Simulation summary

[transition-state theory with Eckart tunneling on CCSD(T)//ωB97X-D3(BJ)] the gas-phase abstraction MoO2Br2 + CH3 → MoO2Br + CH3Br (remark: not checked against measurements; its basis overbinds saddles with such heavy atoms, so the barrier is probably too low): log10 k at 100 °C (high-pressure limit, k in cm³ molecule⁻¹ s⁻¹) = -20.2, log10 k at 200 °C (high-pressure limit, k in cm³ molecule⁻¹ s⁻¹) = -18.7, log10 k at 300 °C (high-pressure limit, k in cm³ molecule⁻¹ s⁻¹) = -17.6, log10 k at 400 °C (high-pressure limit, k in cm³ molecule⁻¹ s⁻¹) = -16.9
[transition-state theory with Eckart tunneling on r²SCAN-D4//ωB97X-D3(BJ)] gas-phase addition MoO2(acac)2 + H2 → MoH(O)(acac)2(OH), acac: acetylacetonate (remark: not checked against measurements; may be far slower at low pressure): log10 k at 100 °C (high-pressure limit, k in cm³ molecule⁻¹ s⁻¹) = -39.3, log10 k at 200 °C (high-pressure limit, k in cm³ molecule⁻¹ s⁻¹) = -33.9, log10 k at 300 °C (high-pressure limit, k in cm³ molecule⁻¹ s⁻¹) = -30.3, log10 k at 400 °C (high-pressure limit, k in cm³ molecule⁻¹ s⁻¹) = -27.7
[transition-state theory with Eckart tunneling on PW6B95-D3(BJ)//ωB97X-D3(BJ)] protolytic cleavage of a ligand from TiBr4 by HN(CH3)2 yielding Ti(N(CH3)2)Br3 and HBr in the gas phase (remark: the same calculation in ωB97M-V missed its lab check on rates): log10 k at 100 °C (high-pressure limit, k in cm³ molecule⁻¹ s⁻¹) = -20.3, log10 k at 200 °C (high-pressure limit, k in cm³ molecule⁻¹ s⁻¹) = -19.0, log10 k at 300 °C (high-pressure limit, k in cm³ molecule⁻¹ s⁻¹) = -18.1, log10 k at 400 °C (high-pressure limit, k in cm³ molecule⁻¹ s⁻¹) = -17.4
[transition-state theory with Eckart tunneling on ωB97M-V//ωB97X-D3(BJ)] gas-phase oxidative addition MoCp2 + Si2H6 → Mo(SiH3)2Cp2 (remark: this method missed its lab check on rates; needs a change of spin, so may be far slower; may be far slower at low pressure; a path in another spin may be far faster): common logarithm of the limiting high-pressure second-order rate constant in cm³/(molecule·s) at 100 °C via the triplet pathway = -21.7, common logarithm of the limiting high-pressure second-order rate constant in cm³/(molecule·s) at 200 °C via the triplet pathway = -20.2, common logarithm of the limiting high-pressure second-order rate constant in cm³/(molecule·s) at 300 °C via the triplet pathway = -19.1, common logarithm of the limiting high-pressure second-order rate constant in cm³/(molecule·s) at 400 °C via the triplet pathway = -18.4
[transition-state theory with Eckart tunneling on r²SCAN-D4//ωB97X-D3(BJ)] the gas-phase abstraction Ru(C2H5)Cp(CO)2 + H → Ru(CH3CH)Cp(CO)2 + H2 (remark: not checked against measurements): log10 k at 100 °C (high-pressure limit, k in cm³ molecule⁻¹ s⁻¹) = -9.5, log10 k at 200 °C (high-pressure limit, k in cm³ molecule⁻¹ s⁻¹) = -9.7, log10 k at 300 °C (high-pressure limit, k in cm³ molecule⁻¹ s⁻¹) = -9.8, log10 k at 400 °C (high-pressure limit, k in cm³ molecule⁻¹ s⁻¹) = -9.9
[transition-state theory with Eckart tunneling on PBE0-D3(BJ)//ωB97X-D3(BJ)] the gas-phase oxidative addition Pt(CH3)2(cod) + HI → PtH(CH3)2(cod)I, cod: 1,5-cyclooctadiene (remark: the same calculation in ωB97M-V missed its lab check on rates; may be far slower at low pressure): log10 k at 100 °C (high-pressure limit, k in cm³ molecule⁻¹ s⁻¹) = -19.1, log10 k at 200 °C (high-pressure limit, k in cm³ molecule⁻¹ s⁻¹) = -18.1, log10 k at 300 °C (high-pressure limit, k in cm³ molecule⁻¹ s⁻¹) = -17.4, log10 k at 400 °C (high-pressure limit, k in cm³ molecule⁻¹ s⁻¹) = -16.8
[transition-state theory with Eckart tunneling on PW6B95-D3(BJ)//ωB97X-D3(BJ)] vapor-phase ligand metathesis of NbF5 with SiH2I2 giving NbF4I and SiH2FI (remark: not checked against measurements): log10 k at 100 °C (high-pressure limit, k in cm³ molecule⁻¹ s⁻¹) = -21.0, log10 k at 200 °C (high-pressure limit, k in cm³ molecule⁻¹ s⁻¹) = -19.7, log10 k at 300 °C (high-pressure limit, k in cm³ molecule⁻¹ s⁻¹) = -18.8, log10 k at 400 °C (high-pressure limit, k in cm³ molecule⁻¹ s⁻¹) = -18.2
[transition-state theory with Eckart tunneling on ωB97M-V//ωB97X-D3(BJ)] the gas-phase reaction CH3CH2SH + SiCl(OSiH3)3 → HCl + Si(OSiH3)3(SCH2CH3), second reactant: a molecular model of a chloride; surface modeled: silica (remark: not checked against measurements): log10 k at 100 °C (high-pressure limit, k in cm³ molecule⁻¹ s⁻¹) = -32.5, log10 k at 200 °C (high-pressure limit, k in cm³ molecule⁻¹ s⁻¹) = -29.2, log10 k at 300 °C (high-pressure limit, k in cm³ molecule⁻¹ s⁻¹) = -27.1, log10 k at 400 °C (high-pressure limit, k in cm³ molecule⁻¹ s⁻¹) = -25.5
[transition-state theory with Eckart tunneling on PBE0-D3(BJ)//ωB97X-D3(BJ)] the gas-phase silylation Rh(C2H4)2(acac) + SiH4 → Rh(C2H4)2(SiH3) + Hacac, Hacac: acetylacetone (enol), acac: acetylacetonate (remark: not checked against measurements): log10 k at 100 °C (high-pressure limit, k in cm³ molecule⁻¹ s⁻¹) = -25.1, log10 k at 200 °C (high-pressure limit, k in cm³ molecule⁻¹ s⁻¹) = -22.3, log10 k at 300 °C (high-pressure limit, k in cm³ molecule⁻¹ s⁻¹) = -20.4, log10 k at 400 °C (high-pressure limit, k in cm³ molecule⁻¹ s⁻¹) = -19.1
[transition-state theory with Eckart tunneling on PW6B95-D3(BJ)//ωB97X-D3(BJ)] gas-phase reaction MoF6 + Si(CH3)(OSiH3)3 → Mo(CH3)F5 + SiF(OSiH3)3, second reactant: a molecular model of a methyl; surface modeled: a low-k organosilicate (remark: not checked against measurements): log10 k at 100 °C (high-pressure limit, k in cm³ molecule⁻¹ s⁻¹) = -42.2, log10 k at 200 °C (high-pressure limit, k in cm³ molecule⁻¹ s⁻¹) = -36.7, log10 k at 300 °C (high-pressure limit, k in cm³ molecule⁻¹ s⁻¹) = -33.1, log10 k at 400 °C (high-pressure limit, k in cm³ molecule⁻¹ s⁻¹) = -30.5
[transition-state theory with Eckart tunneling on r²SCAN-D4//ωB97X-D3(BJ)] the gas-phase reaction WF6 + SiH(NH2)3 → WHF5 + SiF(NH2)3, second reactant: a molecular model of a hydride on nitride; surface modeled: silicon nitride (remark: not checked against measurements; part of the path wasn't followed, so the barrier may be higher): log10 k at 100 °C (high-pressure limit, k in cm³ molecule⁻¹ s⁻¹) = -20.9, log10 k at 200 °C (high-pressure limit, k in cm³ molecule⁻¹ s⁻¹) = -19.6, log10 k at 300 °C (high-pressure limit, k in cm³ molecule⁻¹ s⁻¹) = -18.8, log10 k at 400 °C (high-pressure limit, k in cm³ molecule⁻¹ s⁻¹) = -18.2
[transition-state theory with Eckart tunneling on r²SCAN-D4//ωB97X-D3(BJ)] gas-phase protolysis SiH3N(CH3)2 + HCOOH → SiH2(N(CH3)2)(OCHO) + H2 (remark: the same calculation in ωB97M-V missed its lab check on rates): log10 k at 100 °C (high-pressure limit, k in cm³ molecule⁻¹ s⁻¹) = -24.0, log10 k at 200 °C (high-pressure limit, k in cm³ molecule⁻¹ s⁻¹) = -22.1, log10 k at 300 °C (high-pressure limit, k in cm³ molecule⁻¹ s⁻¹) = -20.9, log10 k at 400 °C (high-pressure limit, k in cm³ molecule⁻¹ s⁻¹) = -20.0